When dissolved V in TaN [P-6m2] (rich limits set by the pure elements or spontaneous vacancies, ignoring other compounds) is calculated with RPBE on r²SCAN geometries (remark: not checked against measurements), the Q_int (equilibrium, Ta-rich, from the most stable site) is 11.62 eV and the Q_int (equilibrium, N-rich, from the most stable site) is 13.51 eV.
We ran optB86b-vdW on r²SCAN geometries on Os dissolved in rhodium silicide [Pnma] (rich limits from the elemental reference phases or the onset of spontaneous vacancy formation, neglecting secondary compound phases) (remark: not checked against measurements) and found that its Q_int (equilibrium, Rh-rich, from the most stable site) is 4.01 eV and its Q_int (equilibrium, Si-rich, from the most stable site) is 5.58 eV.
When Re dissolved in vanadium nitride [P6̄m2] (rich limits from the elemental reference phases or the onset of spontaneous vacancy formation, neglecting secondary compound phases) is calculated with RPBE on r²SCAN geometries (remark: not checked against measurements; this route is in doubt), the Q_int (equilibrium, V-rich, from the most stable site) is 11.26 eV and the Q_int (equilibrium, N-rich, from the most stable site) is 13.21 eV.
When Ir dissolved in trimolybdenum silicide [Pm3̄n] (rich limits from the elemental reference phases or the onset of spontaneous vacancy formation, neglecting secondary compound phases) is calculated with DFT-r2SCAN (remark: not checked against measurements), the Q_int (equilibrium, Mo-rich, from the most stable site) is 7.49 eV and the Q_int (equilibrium, Si-rich, from the most stable site) is 6.86 eV.
We ran RPBE on r²SCAN geometries on dissolved Pd in NbSi2 [P6222] (rich limits set by the pure elements or spontaneous vacancies, ignoring other compounds) (remark: not checked against measurements) and found that its Q_int (equilibrium, Nb-rich, from the most stable site) is 3.60 eV and its Q_int (equilibrium, Si-rich, from the most stable site) is 3.57 eV.
We ran PBEsol on r²SCAN geometries on Mo dissolved in zirconium disilicide [Cmcm] (rich limits from the elemental reference phases or the onset of spontaneous vacancy formation, neglecting secondary compound phases) (remark: not checked against measurements) and found that its Q_int (equilibrium, Zr-rich, from the most stable site) is 3.64 eV and its Q_int (equilibrium, Si-rich, from the most stable site) is 4.68 eV.
When Re dissolved in tungsten mononitride [Pm3̄m] (rich limits from the elemental reference phases or the onset of spontaneous vacancy formation, neglecting secondary compound phases) is calculated with RPBE on r²SCAN geometries (remark: not checked against measurements), the Q_int (equilibrium, W-rich, from the most stable site) is 5.92 eV and the Q_int (equilibrium, N-rich, from the most stable site) is 6.39 eV.